Computed values

Formula; Space group; Method; Bulk resistivity × MFP, directional mean [10⁻¹⁶ Ω m²]; Basal-plane ρλ [10⁻¹⁶ Ω m²]; ρ × λ parallel to the c axis [10⁻¹⁶ Ω m²]; Isotropic Poisson ratio (VRH); Longitudinal sound velocity vl (polycrystalline) [km/s]; S-wave velocity of the polycrystalline material [km/s]
AgCuSn₂; P3̄m1, trigonal; DFT-r2SCAN; 10.17; 9.063; 13.46; 0.325; 3.739; 1.904
W₂CSi; P6̄m2, hexagonal; DFT-r2SCAN; 15.66; 20.49; 10.64; 0.255; 6.276; 3.598